The point defect C_Ge (site 5 of 5) in Sn3Ge5Si4 (Cm) (1 out of 15) was studied in PET-OMAD-S (machine-learned potential), where its energy of substitution equals 1.78 eV.
Within PBEsol+SOC, the point defect Mo_Si in B20 FeSi (1 out of 16) (remark: doubtful: the moment doesn't fit the electron count, so bands are partly filled on this k-mesh) is found to have a net spin magnetisation per cell of 5.648 Bohr magnetons, a max. atomic spin moment m_s of 1.269 Bohr magnetons and a maximum absolute local orbital moment of 0.047 Bohr magnetons.
Within GGA-PBEsol, the point defect Cd_In (11-fold site) in In3Y2 (Fdd2) (1 out of 18) is found to have an energy of substitution of 0.31 eV.
Within HSE, a thin (10-10)-oriented layer of Pt2Ir (roughly 12 Å in thickness, a {211} face of the cubic parent, outermost platinum substituted with nickel) is found to have a total magnetic moment per atom of 0.42 μB per atom.
Within GGA-PBEsol, a neutral Sn vacancy in In10Sn4Bi (I4/m) (30-atom cell, from the pure elements) (remark: doubtful) is found to have a ΔE_f of 0.09 eV.
The point defect Bi_Te (site 1 of 4) in a sheet of Sb2STe2 (1 out of 8) was studied in HLE16 (remark: doubtful), where its work function φ equals 6.19 eV.
Within r2SCAN+SOC, the neutral point defect V_Ir (site 1 of 4) in PtIr9W2 (P4/mmm) (48-atom host supercell) is found to have a near-Fermi-level density of states (DOS, window half-width ≈ 0.4 eV) of 0.651 states/eV per atom.
Within MACE-MPA-0 (machine-learned potential), the neutral point defect Mg_Sc (next to 12 Fe, 1 Mg and 3 Sc) in Fe8Sc3Mg (R3m) (supercell size: 36 atoms, reference: pure elements) is found to have a ΔE_f of 1.13 eV.
Within r²SCAN, ZnCu8La3 (P3m1) is found to have a near-Fermi-level density of states (DOS, window half-width ≈ 0.4 eV) of 0.553 states/eV per atom.
Within HSE, the point defect N_C (next to 6 Ti) in Ti3Ta2C5 (R-3m) (1 out of 20) is found to have an energy of substitution of -1.80 eV.
Within HSE, the (001) face of AuYSi (Pnma) (11.6 Å thick film) is found to have a near-Fermi-level density of states (DOS, window half-width ≈ 0.2 eV) of 0.448 states/eV per atom.
Within PET-MAD-S 1.6 (machine-learned potential), Sn3Ru8Ti4Ge (Pm-3m) is found to have a volume of 14.9 A^3/atom.
Within DFT-LDA, the (10-10) face of CoMnGe (P6_3/mmc) (7.0 Å thick film) is found to have a total magnetic moment per atom of 1.04 μB per atom.
The point defect Zr_Ta (site 2 of 4) in WV5Ta4C5 (P3m1) (doped with 8.33% zirconium) was studied in r²SCAN, where its cell parameter a equals 3.016 angstrom, its unit-cell edge length c equals 23.45 angstrom, its ⟨d⟩ from the doped site to its 3 NNs equals 2.243 angstrom and its atomic volume change ΔΩ/Ω_0 equals 0.722 %.
Within optB88-vdW, the (001) surface of Zr3Au2Zn4 (C2/m) (14.0 Å film) is found to have a near-Fermi-level density of states (DOS, window half-width ≈ 0.2 eV) of 0.713 states/eV per atom.
Within r2SCAN+rVV10, the (100) face of SnCoTi (Pnma) (12.4 Å thick film) is found to have a calculated electronic band gap of 0.00 eV.
CuNb2 (P4/nmm) was studied in GGA-PBEsol, where its near-Fermi-level density of states (DOS, window half-width ≈ 0.2 eV) equals 0.766 states/eV per atom.
Within HSE06+D3, ReMoTaS6 (Cm) is found to have a cell parameter a of 12.72 angstrom, a unit cell dimension b of 3.162 angstrom, a unit-cell edge length c of 9.614 angstrom, a mass density of 6.670 g/cm^3, a nearest-neighbor distance averaged over all atoms of 2.382 angstrom and a cell angle beta (conventional cell) of 122.4 degrees.
AuNb2Ta3 (Cmmm) was studied in HSE, where its calculated electronic band gap equals 0.00 eV.
Pb-site vanadium in PbSe2 (I4/mcm) (doped with 25% vanadium) was studied in DFT-LDA (remark: doubtful), where its net spin magnetisation per cell equals 0.000 Bohr magnetons and its max. atomic spin moment m_s equals 0.000 Bohr magnetons.
Within HSE, a neutral Ba vacancy (site 1 of 2) in BaWN3 (P1) (30-atom cell, from the pure elements) (remark: doubtful: it includes the strain energy of another functional's geometry) is found to have a ΔE_f of 5.17 eV.
Within HSE, B6P5N (P-62m) is found to have a calculated electronic band gap of 0.84 eV.
The (010) surface of Ga2AlNAs2 (Cm) (3.7 Å film) was studied in r²SCAN, where its electron affinity equals 3.37 eV.
The neutral point defect Y_In in In2ZnY (P4/mmm) (supercell size: 32 atoms, reference: pure elements) was studied in r²SCAN, where its ΔE_f equals 0.70 eV.
The point defect Ta_Cu in 3R-AlCuO2 (doped with 25% tantalum) was studied in PBEsol+SOC (remark: doubtful: the moment doesn't fit the electron count, so bands are partly filled on this k-mesh), where its net spin magnetisation per cell equals 1.271 Bohr magnetons, its max. atomic spin moment m_s equals 0.530 Bohr magnetons and its maximum absolute local orbital moment equals 0.041 Bohr magnetons.
Within r²SCAN, the (110) face of CuCo2Hf3 (P4/mmm) (6.7 Å thick film) is found to have a surface energy γ of 1.82 J/m².
A neutral Hf vacancy (6-fold site) in Hf4C3Ge (P63/mmc) (48-atom cell, from the pure elements) was studied in WC (remark: doubtful: it includes the strain energy of another functional's geometry), where its ΔE_f equals 8.49 eV.
Within HSE12s, Ga4AuPtRh8Fe2 (I4/mmm) (remark: doubtful: it relaxed to a cell whose proportions differ from the given one's by over 8%) is found to have a near-Fermi-level density of states (DOS, window half-width ≈ 0.4 eV) of 0.264 states/eV per atom, a spin polarization near E_F of -20.33 % and a max. atomic spin moment m_s of 3.816 Bohr magnetons.
The neutral point defect V_Au (4-fold site) in Ga4CuAu3Sr2 (C222) (30-atom host supercell) was studied in vdW-DF2, where its near-Fermi-level density of states (DOS, window half-width ≈ 0.4 eV) equals 0.467 states/eV per atom.
Within r²SCAN, the (101) face of Zn5CuAg4 (P4/mmm) (11.5 Å thick film) is found to have a calculated electronic band gap of 0.00 eV.
Within r2SCAN+SOC, NiNbBaAs2 (I-4m2) is found to have a near-Fermi-level density of states (DOS, window half-width ≈ 0.4 eV) of 0.658 states/eV per atom.
MoMn3V4 (Im-3m) was studied in PET-OMat-S (machine-learned potential), where its formation energy per atom equals -0.22 eV per atom.